Calculated properties

## α-Al2O3 (R-3c), H on O's site, charge +1, no free-carrier scattering, 1e20 defects/cm³, averaged over directions
HSE06 (partly with r2SCAN force constants) + T-matrix and Boltzmann transport results
remark: the same calculation in r2SCAN missed its lab check on dopants that give free carriers
κL (300 K, defect mass perturbation only): 37.0 W m⁻¹ K⁻¹